Mn2VGe in Fm-3m; r²SCAN; shear modulus: 46 GPa; Young's modulus: 121 GPa
Sc3GeC in Pm-3m; r²SCAN; shear modulus: 91 GPa; Young's modulus: 215 GPa
Y3Si2 in P4/mbm; LDA; shear modulus: 50 GPa; Young's modulus: 125 GPa
Y2Cu3Si in Pmm2; r²SCAN; shear modulus: 36 GPa; Young's modulus: 96 GPa
MgV4O10 in P-1; r2SCAN+U; shear modulus: 27 GPa; Young's modulus: 72 GPa
YNi6Si4 in P-6m2; r²SCAN; shear modulus: 80 GPa; Young's modulus: 211 GPa
Tm2PdGe in P21/m; r²SCAN; shear modulus: 49 GPa; Young's modulus: 124 GPa
BiTh2N2 in I4/mmm; r²SCAN; shear modulus: 38 GPa; Young's modulus: 96 GPa